transition-state theory on r²SCAN+rVV10 (no better than guessing on published processes) predicts that the initial uptake of tricarbonyl(2,3-dimethylbutadiene)ruthenium with no inhibitor on bare NiSi(010), in the setting Pnma, whose b is the shortest axis versus methylated amorphous SiO2 (a model of SiOCH), with 2.8 Si-CH3 and 1.4 OH per nm² (precursor at 10 Pa) (remark: this method missed its lab check on sticking probabilities; first steps on ideal surfaces, not a film's selectivity; one patch of a glass that a learned potential made; the slab has a lower form; the slab may have a lower form; this approach missed its lab check on selectivity; uptake on SiOCH may be too low) has a base-10 logarithm of the NiSi(010)-to-SiOCH uptake rate ratio at 150 °C of 13.3.